When the reaction Rh(MeCp)(chd)* → Rh(cyclo[C(CH2)CHCHCHCH])(chd)* + H* on Rh(111) precovered with 1.3 (MeCp) per nm² (1.57 nm² cell, chd: 1,3-cyclohexadiene) is calculated with harmonic transition-state theory on optB88-vdW//rev-vdW-DF2 (remark: the same calculation in rev-vdW-DF2 missed its lab check on clean surfaces' barriers; any barrier to entering the layer is left out; may be too fast, as any rise to the separated fragments isn't counted), the decadic logarithm of the reactive sticking coefficient at 300 °C in the absence of blocking by the layer is 0.0.